{"formula": "Cu3FeRh4O9", "sg": "P-6m2", "case": "start: r²SCAN+U", "xc": "spin-polarised G₀W₀@r2SCAN+U (with r2SCAN+U's spin-orbit coupling added)", "lowest unoccupied d level relative to the conduction band minimum from G₀W₀ on top of r²SCAN+U including spin-orbit coupling [eV]": 0.00}